First-principles data

Al substituted for Si at the (101) twin boundary in TiSi2 (C54 structure), coverage of 1.24 solute atoms per nm², with c the longest axis and a the shortest by DFT-r2SCAN (remark: not checked against measurements) → E_seg (best site, relative to the matching site in bulk TiSi2, negative if bound) -0.29 eV